Computed values

Formula  Space group  System  Method  Result
rhombohedral ordered Sn<sub>0.75</sub>Ge<sub>0.25</sub>S  R3, rhombohedral  -  HSEsol  ΔH<sub>f</sub> -0.40 eV/atom
SiPS  Pnma  temperature: 300  Boltzmann equation in PET-MAD, on a structure that the potential relaxed and DFT didn't  mean lattice thermal conductivity κ<sub>L</sub> at room temperature (BTE, machine learning potential) 19.53 W/mK; lattice thermal conductivity along the most conductive direction at room temperature from the Boltzmann transport equation with a machine-learned potential 44.55 W/mK; LTC in the most thermally resistive direction at room temperature from the phonon Boltzmann equation with MLIP force constants 5.75 W/mK; lattice thermal conductivity anisotropy ratio κ<sub>max</sub>/κ<sub>min</sub> at room temperature (BTE, machine-learned potential) 7.75; average isotopically pure lattice thermal conductivity at room temperature (BTE, machine-learning potential) 19.97 W/mK; average phonon linewidth as a percentage of frequency at room temperature from a BTE calculation with a machine learning potential (MLP) 0.63 %
rhombohedral Sn<sub>4</sub>Sb  R-3m, rhombohedral  -  DFT-r2SCAN  volume 28.9 A^3/atom
monoclinic Ni<sub>2</sub>RuIr<sub>2</sub>  C2/m, monoclinic  -  r2SCAN+rVV10  elastic shear modulus 158 GPa; E 408 GPa